Computed values

Task: estimate the r²SCAN+rVV10 result for octafluorocyclobutane adsorbed on bare C54-TiSi2(001) (coverage 0.64 per nm², intact) (remark: the thin slab distorts; the surface is metastable, as it has a lower form; at best metastable, as a reacted form is lower in r2SCAN+rVV10).
Answer: shortest bond from adsorbate F to surface Ti 2.40 Å and largest Δd(C-F) on adsorption 0.030 Å

Task: estimate the r²SCAN+rVV10 result for ClF3 on TiN(111) with surface NH groups at full coverage in the next nitrogen lattice positions (coverage 1.08 per nm², reacted: split into F2Cl (on Ti) and F (on Ti), 1 Cl-F bond opened) (remark: an idealized termination).
Answer: shortest bond from adsorbate F to surface Ti 1.81 Å and min. d(H···F), H-bond with surface N-H as the donor 2.13 Å